DFT results

WTi3Se5TeS2 (space group P3m1) by DFT (PBE) (remark: doubtful: it includes the strain energy of another functional's geometry) → energy relative to the composition-weighted average of WTi₃Se₅Te₃ and WTi₃Se₅S₃ in their P3m1 forms -9.785 meV/atom